DFT results

We ran DD-PBE0 on HSE06 geometries on Be substituting for Al complexed with Ca substituting for Al in AlN (charge -1, spin 1/2, about C1 symmetry, nucleus: Al with 4 N at 1.88 to 1.90 Å, 4.35 Å from the atom with the most spin) (remark: the isotropic part lacks core polarization) and found that its isotropic ²⁷Al hyperfine coupling a is 10.8 MHz and its axial ²⁷Al hyperfine coupling b (A∥ = a + 2b) is 2.96 MHz.